First-principles data

Within DFT-PBEsol, a single layer of Ga2Se3 adopting an α-In2Se3-type lattice (+2% in-plane biaxial strain, coherent polarization reversal, lattice parameters held fixed) (remark: not checked against measurements) is found to have a switching barrier of 58.82 meV per 5-atom cell.